DFT results

Crystal & System & Functional & Remark & Result \\
\hline
pristine TiN(100) & reaction RuO4 → RuO3* + O* at a full inhibitor layer of 1,3-dimethylimidazol-2-ylidene (bound by IMe → C5H7N2* + ½ H2; 3.4 per nm²), less one molecule per cell,, A = 1.78 nm², P = 10 Pa & transition-state theory on r2SCAN+rVV10 & not checked against measurements; from a constrained structure, not a true saddle; its electronic state is in doubt; other bonds change too; with estimated vibrations & log10(k$_{rev}$/s⁻¹) at 250 °C 1.9; log10 of the reaction probability per impingement at T = 250 °C 0.0 \\
bare W(110) & reaction MoO2(acac)2 → C10H13MoO6* + H* (by C-H scission; MoO2(acac)2 = bis(acetylacetonato)dioxomolybdenum), 1.48 nm² cell, gas at 10 Pa & transition-state theory on rev-vdW-DF2//r2SCAN+rVV10 & this method missed its lab check on sticking probabilities; other bonds change too & log10(k$_{rev}$/s⁻¹) at 250 °C 4.3; log10 of the reaction probability per impingement at T = 250 °C 0.0 \\
amorphous Al2O3 with 7.2 OH per nm² & reaction MoCl5 → MoCl4* + Cl* at a full inhibitor layer of benzotriazole (bound by benzotriazole + OH* → C6H4N3* + H2O; 3.6 per nm²), less one molecule per cell,, 1.11 nm² cell, gas at 10 Pa & transition-state theory on r2SCAN+rVV10 & not checked against measurements; a product has no bond to the surface, and might desorb; an unconfirmed saddle; one patch of a glass that a learned potential made; other bonds change too; the slab has a lower form; with estimated vibrations & log10(k$_{rev}$/s⁻¹) at 400 °C 1.6 \\
amorphous TiO$_2$ surface bearing 4.1 OH groups per nm² & reaction O-H* + Hf(NMe2)4 → O-Hf(NMe2)3* + HNMe2 (Hf(NMe2)4 = tetrakis(dimethylamido)hafnium) at a full inhibitor layer of pyridine (bound by pyridine + H* → C5H6N*; 1.4 per nm²), A = 1.46 nm², P = 10 Pa & transition-state theory on HSE06-D3(BJ)//r2SCAN+rVV10 & not checked against measurements; from a constrained structure, not a true saddle; includes a rearrangement of the surface; one patch of a glass that a learned potential made; the reference layer relaxed to a lower form; with estimated vibrations & log10(k$_{rev}$/s⁻¹) at 250 °C 4.1 \\
clean Ru(0001) surface & reaction Ru(chd)(CO)3 → Ru(chd)(CO)2* + CO* (Ru(chd)(CO)3 = tricarbonyl(1,3-cyclohexadiene)ruthenium) at a full inhibitor layer of butanethiol (bound by BuSH → C4H9S* + ½ H2; 5.7 per nm²), A = 1.57 nm², P = 10 Pa & transition-state theory on r2SCAN+rVV10 & not checked against measurements; a spectator ligand has slipped on or left its metal; from a constrained structure, not a true saddle; the inhibitors move aside, over an unknown barrier; the top may be a constrained point on the way into the layer; with estimated vibrations & log10(k$_{rev}$/s⁻¹) at 250 °C -8.2 \\
amorphous HfO$_2$ surface bearing 6.7 OH groups per nm² & reaction O-H* + Hf(OtBu)4 → O-Hf(OtBu)3* + tBuOH (Hf(OtBu)4 = tetrakis(tert-butoxo)hafnium) at a full inhibitor layer of butylphosphonic acid (bound by BuPO3H2 + OH* → PC4H10O3* + H2O; 3.3 per nm²), less one molecule per cell,, A = 1.19 nm², P = 10 Pa & transition-state theory on HSE06-D3(BJ)//r2SCAN+rVV10 & not checked against measurements; a surface atom is drawn up, over an unknown barrier; an unconfirmed saddle; one patch of a glass that a learned potential made; with estimated vibrations & log10(k$_{rev}$/s⁻¹) at 250 °C 12.1; log10 of the reaction probability per impingement at T = 250 °C -6.5 \\
amorphous SiO$_2$ surface bearing 4.1 OH groups per nm² & reaction [C11H19O2]* + RuO4 → [C11H19O2]O2RuO2* at a full inhibitor layer of 2,2,6,6-tetramethyl-3,5-heptanedione (enol) (bound by Hthd + OH* → C11H19O2* + H2O; 1.4 per nm²), less one molecule per cell,, A = 1.45 nm², P = 10 Pa & transition-state theory on rev-vdW-DF2//r2SCAN+rVV10 & not checked against measurements; an unconfirmed saddle; one patch of a glass that a learned potential made; other bonds change too; the slab has a lower form; with estimated vibrations & log10(k$_{rev}$/s⁻¹) at 250 °C 2.4 \\
clean Cu(111) surface & reaction C3H7Cl2Si* + H2O → C3H8Cl2Si + OH* at a full inhibitor layer of trichloro(propyl)silane (bound by Si(nPr)Cl3 → SiC3H7Cl2* + Cl*; 2.0 per nm²), A = 1.48 nm², P = 10 Pa & transition-state theory on r2SCAN+rVV10 & this method missed its lab check on layers' densities and losses & log10(k$_{rev}$/s⁻¹) at 250 °C 6.1; Arrhenius activation energy for product desorption into the gas phase at 250 °C 0.69 eV; log10(A$_{des}$ / s⁻¹) for the gaseous product at 250 °C 16.9; log10 of the first-order rate constant for desorption of the gaseous product in s⁻¹ at 250 °C 10.2; log10 of the reaction probability per impingement at T = 250 °C -10.5 \\
OH-terminated wz-CoO(0001), 5.7 bridge-bonded OH per nm², a model for cobalt's native oxide & reaction OH* + BuSH → SBu* + H2O (BuSH = butanethiol), A = 1.40 nm², P = 10 Pa & transition-state theory on HSE06-D3(BJ)//r2SCAN+rVV10 & r2SCAN+rVV10 missed its lab check on sticking probabilities & log10(k$_{rev}$/s⁻¹) at 250 °C 9.7; log10 of the reaction probability per impingement at T = 250 °C 0.0 \\
clean Mo(110) surface & reaction MoO2Cl2 → MoO2Cl* + Cl* at a full inhibitor layer of hexamethyldisilazane (bound by SiMe3(NHSiMe3) → SiC3H10N* + SiC3H9*; 1.3 per nm²), A = 1.54 nm², P = 10 Pa & transition-state theory on r2SCAN+rVV10 & not checked against measurements; an unconfirmed saddle; the inhibitors move aside, over an unknown barrier; with estimated vibrations & log10(k$_{rev}$/s⁻¹) at 400 °C 10.5; log10 of the reaction probability per impingement at T = 400 °C 0.0 \\
hydroxylated monoclinic ZrO$_2$($\bar{1}$11) facet bearing 4.5 bridging OH groups per square nanometer & reaction O-H* + MoO2Cl2 → O-MoO2Cl* + HCl, A = 1.33 nm², P = 10 Pa & transition-state theory on HSE06-D3(BJ)//r2SCAN+rVV10 & r2SCAN+rVV10 missed its lab check on sticking probabilities; a higher saddle may lie on the way; the saddle covers only part of the step & log10(k$_{rev}$/s⁻¹) at 250 °C 6.6; log10 of the reaction probability per impingement at T = 250 °C 0.0 \\
a-Si$_3$N$_4$ slab terminated by NH$_2$ (4.3 nm⁻²) and NH (4.3 nm⁻²) & reaction [C5H8O2]H* + RuO4 → [C5H8O2]ORuO2(OH)* at a full inhibitor layer of pivalic acid (bound by tBuCOOH + NH2* → C5H9O2* + NH3; 3.4 per nm²), A = 1.16 nm², P = 10 Pa & transition-state theory on rev-vdW-DF2//r2SCAN+rVV10 & not checked against measurements; an unconfirmed saddle; its edge-sharing tetrahedra may be unusually reactive; one patch of a glass that a learned potential made; the slab has a lower form; with estimated vibrations & log10(k$_{rev}$/s⁻¹) at 250 °C -2.8; log10 of the reaction probability per impingement at T = 250 °C -12.5 \\